* LiPd (P-6m2), neutral lithium monovacancy (VLi), 36-atom host supercell, Li-rich regime: rSCAN (remark: doubtful: it includes the strain energy of another functional's geometry) formation energy 1.03 eV
* Ga2AlP3 (P3m1), neutral gallium monovacancy (VGa) (site 1 of 2), pure-element reservoirs, 24-atom supercell: DFT-PBEsol (remark: doubtful: it includes the strain energy of another functional's geometry) formation energy 4.29 eV
* Hf3Si3N8 (R3), neutral Si vacancy, 28-atom cell, from the pure elements: DFT-PBEsol (remark: doubtful) formation energy 6.70 eV
* TiSnS3Se (Ima2), neutral tin-on-selenium antisite defect (SnSe), pure-element reservoirs, 24-atom supercell: DFT-PBE formation energy 0.25 eV
* Sc6CdIn (P-6m2), neutral cadmium-on-scandium antisite defect (CdSc) (site 2 of 2), pure-element reservoirs, 24-atom supercell: DFT-r2SCAN (remark: doubtful: it includes the strain energy of another functional's geometry) formation energy -0.22 eV
* MoSi4C5 (P3m1), neutral Si vacancy (site 4 of 4), 40-atom cell, from the pure elements: DFT (LDA) (remark: doubtful: it includes the strain energy of another functional's geometry) formation energy 5.63 eV
* Mo2SeTe3 (P-3m1), neutral Te vacancy (site 2 of 3), 36-atom cell, from the pure elements: rev-vdW-DF2 formation energy 2.57 eV
* Ge4SnC3 (P3m1), neutral Sn vacancy, 32-atom cell, from the pure elements: AM05 (remark: doubtful: it includes the strain energy of another functional's geometry) formation energy 3.62 eV